## amorphous SiO2 surface with 1.4 free OH/nm², etch step (*O)3Si(OH) + HF(g) + HF(g) → (*O)3SiF + HF(g) + H2O(g) (HF replacing OH, with a second HF as the proton's relay), Si site with initial Si-O bond lengths of 1.62, 1.64, 1.64 and 1.66 Å, cleavage of the 1.62 Å bond, 1.45 nm² surface cell
transition-state theory on HSE06-D3(BJ)//r2SCAN+rVV10 with a ωB97M-V cluster correction results
remark: r2SCAN+rVV10 missed its lab check on barriers; one patch of a glass that a learned potential made; one site of one small amorphous model; other bonds change too; the surface is metastable, as it has a lower form
log10 of the rate constant of crossing the barrier in s⁻¹ (from the adsorbed state, 25 °C): -4.5
log10 of the rate constant of crossing the barrier in s⁻¹ (from the adsorbed state, 250 °C): 2.4
log10 of the rate constant of crossing the barrier in s⁻¹ (from the adsorbed state, 600 °C): 5.9

## otherwise clean pseudomorphic Si0.5Ge0.5(001)-2×1 on Si (−2.0% in-plane strain), reaction SbH* → Sb* + H* (decomposition of an adsorbed fragment; the group's H moves to a surface Si atom that is two bonds from its site) bridging the two atoms of one dimer (Si and Si), 2.36 nm² simulation cell
transition-state theory on rev-vdW-DF2//r2SCAN+rVV10 results
remark: r2SCAN+rVV10 missed its lab check on barriers; one random arrangement of the alloy
log10 of the rate constant of crossing the barrier in s⁻¹ (400 °C): 10.6
log10 of the rate constant of crossing the barrier in s⁻¹ (600 °C): 11.1
log10 of the rate constant of crossing the barrier in s⁻¹ (800 °C): 11.4
log10 of the rate constant of crossing the barrier in s⁻¹ (1000 °C): 11.6